| formula | system | functional | remark | ³¹P Fermi contact hyperfine constant [MHz] | axial hyperfine parameter b of phosphorus-31 (with A∥ = a + 2b) [MHz] |
|---|---|---|---|---|---|
| gallium phosphide | substitutional copper impurity at the gallium site, charge -1, spin 1/2, about C1 symmetry, nucleus: P with 1 Cu at 2.29 Å and 3 Ga at 2.33 to 2.36 Å, 2.29 Å from the atom with the most spin | DD-PBE0 on HSE06 geometries | the isotropic part lacks core polarization | 89.8 | 37.8 |